{"formula": "CuAu-I ordered In0.5Ga0.5As", "case": "complex of substitutional C on the As site and substitutional Te on the As site (C_As–Te_As), alternating In and Ga (001) planes (real alloy largely random), charge state 0", "xc": "r2SCAN", "remark": "such values missed their lab check; one k-point can split like atoms by about 0.3 eV", "initial-state As 3d binding-energy shift from the perfect crystal (mean over 2 atoms 3.3 Å from the defect's centre) [eV]": 0.01, "initial-state As 3d binding-energy shift from the perfect crystal (mean over 2 atoms 5.2 Å from the defect's centre) [eV]": -0.11, "initial-state As 3d binding-energy shift from the perfect crystal (mean over 2 atoms 5.4 Å from the defect's centre) [eV]": 0.10, "initial-state As 3d binding-energy shift from the perfect crystal (one atom 6.0 Å from the defect's centre) [eV]": -0.12}
{"formula": "zinc-blende GaAs", "sg": "F-43m", "case": "substitutional Te on the As site (Te_As), charge state +1", "xc": "r2SCAN", "remark": "such values missed their lab check; one k-point can split like atoms by about 0.3 eV", "initial-state As 3d binding-energy shift from the perfect crystal (mean over 2 atoms 4.0 Å from the defect's centre) [eV]": 0.27, "initial-state As 3d binding-energy shift from the perfect crystal (mean over 9 atoms 4.1 Å from the defect's centre) [eV]": 0.27}